* sodium beryllate (Na2BeO2) (P21/c, No. 14): DFT-r2SCAN bulk modulus 62 GPa
* PbFr2O3 (Cmcm, No. 63): DFT-r2SCAN mean Bader basin volume (Fr) 36.9 Å³, mean Bader basin volume (Pb) 16.8 Å³, mean Bader basin volume (O) 17.3 Å³
* A15 trimolybdenum silicide (Pm-3n, No. 223): DFT-r2SCAN colour CIELAB (L*) 81, colour CIELAB (a*) 0.00, colour CIELAB (b*) -1, colour CIELAB (C*) 1
* Sc5La (Cm, No. 8): DFT-r2SCAN plasma frequency 1.50 eV, rms Fermi velocity 1.49 ×10⁵ m/s, resistivity times mean free path 34.9 ×10⁻¹⁶ Ω m², lowest plasma frequency 1.18 eV, highest plasma frequency 1.82 eV, resistivity times mean free path along best axis 24.6 ×10⁻¹⁶ Ω m²
* Ga3Rh4Nb (Pmma, No. 51): DFT-r2SCAN mean Bader charge (Nb) 1.43 e, mean Bader charge (Rh) -0.74 e, mean Bader charge (Ga) 0.51 e
* Cs2NpBr2Cl4 (I4/mmm): r²SCAN+U net magnetic moment 0.00 μB/atom
* Sr6BiFeB6O18 (R-3, No. 148): r²SCAN+U gap slope with pressure -22.2 meV/GPa, computed gap slope with log volume 1.82 eV, computed least direct gap slope with log volume 1.78 eV, log moment slope with log volume 0.01, hydrostatic bulk modulus 81.9 GPa
* Ca6Pd3Ag (P21/m): DFT-r2SCAN plasma frequency 2.26 eV, rms Fermi velocity 3.16 ×10⁵ m/s, resistivity times mean free path 33.2 ×10⁻¹⁶ Ω m², lowest plasma frequency 2.11 eV, highest plasma frequency 2.42 eV, resistivity times mean free path along best axis 30.8 ×10⁻¹⁶ Ω m²
* C6H4Cl2O2 (P21/c): r²SCAN+rVV10 distance to the next valence band 0.00 eV
* vanadyl difluoride (VOF2) (Cc, No. 9): r²SCAN+U electron mass (at 3° from the normal to the bc plane) 0.95 m_e, electron mass (along b) 7.2 m_e, electron mass (at 3° from c) 7.3 m_e
* KW2O9As (P212121, No. 19): DFT-r2SCAN electrons per atom (filled shells, As 4p) 1.1, band centre from the valence band top (filled shells, As 4p) -4.73 eV, electrons per atom (filled shells, O 2p) 4.9, band centre from the valence band top (filled shells, O 2p) -2.38 eV
* Fe2Si3 (P-4c2, No. 116): DFT-r2SCAN effective density of valence states at 300 K 5.3e+18 per cm³, distance to the next valence band of its spin 0.76 eV, distance to the valence top of the other spin 0.29 eV